Formula & Space group & System & Functional & Remark & Result \\
\hline
MgCd2ZnTe4 & Cm & - & PBEsol & - & hole effective mass (harmonic mean over directions) 0.230 mₑ \\
Ba3CaLa2Nb2O12 & Pm & - & r2SCAN & - & formation enthalpy -3.33 eV per atom \\
SrIr2Si2 & I4/mmm & (100) surface, 8.2 Å film & HSE06 & doubtful & workfunction 4.06 eV \\
PdCoTi$_{2}$ & Cmmm, orthorhombic & - & PBEsol & - & Debye temperature (elastic) 342.5 K \\
ZrSeTe & C2/m & sheet, 1 layer & HSE06+D3(BJ) & - & calculated smallest valence-to-conduction band gap at the same k-point 0.609 eV \\
W2Ti3V3Si8 & Pmm2 & - & OFR2 & - & N(E) within ~0.4 eV of E$_{F}$ 0.569 states/eV per atom \\
Ag3PS4 & Pmn21 & Au substituting for P, 1 in 4 & SOGGA & doubtful: it includes the strain energy of another functional's geometry & substitutional energy 3.01 eV \\
Cd2SeTe & P4/nmm & (100) surface, 4.2 Å film & HSE06 & doubtful: this k-mesh is coarse for a metal & electron affinity (EA) 3.84 eV \\
Ni$_{4}$ZrHf$_{2}$Ge$_{2}$Si$_{2}$ & Imm2, orthorhombic & - & r2SCAN & - & average distance from Hf to its 6 nearest neighbors 2.743 Å \\
Rh3CoGa4 & P4/mmm & - & r2SCAN & - & N(E) within ~0.4 eV of E$_{F}$ 0.300 states/eV per atom; electron spin polarization in an energy window around E$_{F}$ 20.67 %; largest atomic spin magnetic moment 1.103 Bohr magnetons \\
Fe$_{4}$YAs$_{2}$ & P4$_{2}$/mnm, tetragonal & point defect Ge$_\text{As}$, 1 out of 8 & PET-OMat-S (machine-learned potential) & - & substitutional energy 0.38 eV \\
Au$_{2}$RhSc(100) & I$\bar{4}$m2, tetragonal & 4.0-Å-thick slab & PBEsol+DMFT & - & largest paramagnetic-state d-shell local moment at long times 0.063 Bohr magnetons; largest instantaneous d-shell moment m$_{inst}$ 1.125 Bohr magnetons; QP mass enhancement 1.056 \\
Sc2TeS & P63/mmc & (11-20) surface, 7.6 Å film & r2SCAN & - & mean NN distance 2.601 Å; distance between the top and bottom atomic planes of the slab 6.513 Å; shortest interatomic contact 2.475 Å \\
AgAu$_{4}$Pt & Cmmm, orthorhombic & point defect Pt$_\text{Ag}^{×}$, 36-atom simulation cell & r2SCAN & - & mean outward NN displacement Δr around the defect -0.014 Å; maximum host-atom displacement 0.035 Å \\
Co5CuAl6 & Cmmm & (010) surface, 6.1 Å film & vdW-DF2 & - & workfunction 4.91 eV \\
AlGa$_{2}$N$_{3}$ & Cc, monoclinic & - & r2SCAN & - & unit-cell edge length a 9.466 Å; lattice parameter b 5.467 Å; lattice parameter c 6.017 Å \\
InHg$_{2}$CuS$_{4}$ & Pmn2$_{1}$, orthorhombic & point defect Pb$_\text{Cu}$, 1 out of 4 & r2SCAN & - & unit-cell edge length a 8.261 Å; lattice parameter b 7.149 Å; lattice parameter c 6.708 Å; avg. dopant–NN distance (4 neighbors) 2.825 Å; per-atom volume change ΔV/V$_{0}$ 5.218 % \\
Ni$_{2}$LaMgP$_{2}$ & P$\bar{3}$m1, trigonal & - & r2SCAN & - & unit-cell edge length a 3.975 Å; lattice parameter c 7.019 Å \\
1T-NbS$_{2}$ & P$\bar{3}$m1, trigonal & point defect Ge$_\text{Nb}$, 1 out of 9 & BEEF-vdW & - & N(E) within ~0.4 eV of E$_{F}$ 0.483 states/eV per atom \\
Ga$_{2}$PdSr & R$\bar{3}$m, rhombohedral & - & PET-MAD-S 1.6 (machine-learned potential) & - & isotropic shear modulus μ (Hill approximation) 21.84 GPa; Young's modulus (Voigt–Reuss–Hill average) 58.51 GPa; C$_{11}$ 116.7 GPa; C$_{12}$ 61.71 GPa; C$_{13}$ 31.51 GPa; C$_{33}$ 82.98 GPa \\
LaBaTe$_{2}$(10$\bar{1}$0) & R$\bar{3}$m, rhombohedral & 6.7-Å-thick slab & HSE06 & - & calculated band gap 0.00 eV \\
V$_{5}$P$_{3}$ & P6$_{3}$/mcm, hexagonal & point defect C$_\text{P}$, 1 out of 12 & PBEsol+DMFT & - & largest paramagnetic-state d-shell local moment at long times 0.333 Bohr magnetons; largest instantaneous d-shell moment m$_{inst}$ 1.906 Bohr magnetons \\
CuPdPtFe & I$\bar{4}$m2, tetragonal & point defect Ag$_\text{Pd}$, 1 out of 8 & PBEsol & - & substitutional energy 0.81 eV \\
AuRuTi$_{2}$(110) & P4/mmm, tetragonal & 6.4-Å-thick slab & r2SCAN & - & surface energy per unit area 1.79 J m⁻² \\
LiNbO3-type TiMgO$_{3}$ & R3c, rhombohedral & point defect Fe$_\text{Mg}$, 1 out of 8 & HSE06 & - & calculated energy separation between the highest filled and lowest empty states 2.155 eV; total magnetic moment per cell 4 Bohr magnetons; largest atomic spin magnetic moment 3.596 Bohr magnetons \\
NbInO$_{4}$ & P2/c, monoclinic & point defect Zn$_\text{In}$, 1 out of 4 & DD-RSH-CAM & - & calculated energy separation between the highest filled and lowest empty states 0.000 eV; total magnetic moment per cell 1 Bohr magnetons; largest atomic spin magnetic moment 0.398 Bohr magnetons \\
NiIrLa$_{6}$ & P$\bar{1}$, triclinic & - & PBEsol+DMFT & - & largest paramagnetic-state d-shell local moment at long times 0.044 Bohr magnetons; largest instantaneous d-shell moment m$_{inst}$ 1.011 Bohr magnetons; QP mass enhancement 1.020 \\
Ga$_{6}$Ti$_{10}$N & P$\bar{3}$1m, trigonal & point defect Mn$_\text{Ti}$ (site 1 of 3), 1 out of 20 & HSE06 & - & N(E) within ~0.4 eV of E$_{F}$ 0.566 states/eV per atom \\
Ga$_{3}$Pd$_{2}$Mg$_{2}$(001) & C2/m, monoclinic & 12.4-Å-thick slab & r2SCAN+SOC & - & surface energy per unit area 1.32 J m⁻² \\
Ba2AuCu & Fm-3m & (110) surface, 5.5 Å film & v2-sregTM & - & workfunction 2.28 eV \\
VGeSb(100) & P4/nmm, tetragonal & 3.6-Å-thick slab & PET-OMat-S (machine-learned potential) & - & surface energy per unit area 1.05 J m⁻² \\
HgIn$_{6}$Te$_{4}$ & P$\bar{1}$, triclinic & - & PBEsol & without LO-TO splitting & highest phonon wavenumber at q = 0 (without LO–TO splitting) 130 cm⁻¹ \\